crystal	symmetry	system	theory	remark	result	expt.
RuCoNi2Si8	I4/mmm	neutral Ru-on-Si antisite (site 1 of 2), 24-atom cell, from the pure elements	MACE-MPA-0 (machine-learned potential)	-	defect formation energy 0.63 eV	-
CrMo2VO6	R3, #146	-	PBEsol+DMFT	-	long-time d-shell moment in the paramagnet (maximum over sites) 0.414 μ_B; maximum equal-time d-shell moment 1.838 μ_B	-
InBa3Se4Br	Fmmm, #69	S_Br, 1 in 4	HSE06 hybrid DFT	doubtful: a missing or small moment may come from starting with too little spin, or none	calculated widest band gap in the vicinity of the Fermi level 3.248 eV; calculated occupied-unoccupied gap 0.000 eV	-
VO2 (vanadium dioxide)	I4/m, #87	(100) facet, 5.0 Å film	DFT (PBEsol)	-	surface energy γ 0.55 J/m2	-
theta-alumina	C2/m, #12	Fe_Al (4-fold site), 1 in 16	r2SCAN meta-GGA	-	net spin magnetisation per cell 5 μ_B; largest atomic spin magnetic moment 3.828 μ_B	-
α-rhombohedral boron	-	Be_B (6-fold site), 1 in 48	PBE0	doubtful	calculated widest band gap in the vicinity of the Fermi level 1.207 eV	undoped B (phase not stated): band gap = 1.53 eV (298 K)
chalcopyrite BeCN2	I-42d, #122	-	HSE06 hybrid DFT	-	hole effective mass (harmonic mean over directions) 0.549 m0	-
AlWNb2C2	P6_3mc, #186	In_Al, 1 in 8	r2SCAN meta-GGA	-	lattice constant a 3.085 Å; length of lattice vector c 19.11 Å; average distance from the dopant site to its 12 nearest neighbors 2.998 Å; ΔV_atom/V_atom 0.772 %	-